Calculations on a neutral Ag vacancy in Mg2YAg [F-43m, No. 216] (32-atom supercell) with MS-PBEl yield a near-Fermi-level density of states (DOS, window half-width ≈ 0.4 eV) of 0.580 states/eV per atom.
With r²SCAN+D3(BJ), we obtain for HfSeTe [Cm, No. 8] (remark: doubtful: the average over energy may be far from the value at the Fermi level itself, and can even change the other way) a near-Fermi-level density of states (DOS, window half-width ≈ 0.4 eV) of 0.139 states/eV per atom.
Calculations on O substituting for N in Hf3ZrN [Pm-3m] (1 in 8) with hybrid DFT (HSE06) yield a near-Fermi-level density of states (DOS, window half-width ≈ 0.4 eV) of 0.685 states/eV per atom.
With DFT (r2SCAN), we obtain for Sc3SeTe2 [C2/m, No. 12] a near-Fermi-level density of states (DOS, window half-width ≈ 0.4 eV) of 0.648 states/eV per atom.
With DFT (LDA), we obtain for substitutional In on the Ga site in YRhGa [Pnma, No. 62] (1/8 substitution) a near-Fermi-level density of states (DOS, window half-width ≈ 0.4 eV) of 0.595 states/eV per atom.
With hybrid DFT (HSE06), we obtain for substitutional Ca on the Y site in Y2IrNi [Fm-3m, No. 225] (1/16 substitution) a near-Fermi-level density of states (DOS, window half-width ≈ 0.4 eV) of 0.408 states/eV per atom.
Calculations on substitutional Pt on the Y site in CrB-type YSi (dopant: Pt, 25%) with DFT-PBEsol yield a near-Fermi-level density of states (DOS, window half-width ≈ 0.4 eV) of 0.557 states/eV per atom.
With WC, we obtain for WMo5C3 [Cm] a near-Fermi-level density of states (DOS, window half-width ≈ 0.4 eV) of 0.527 states/eV per atom.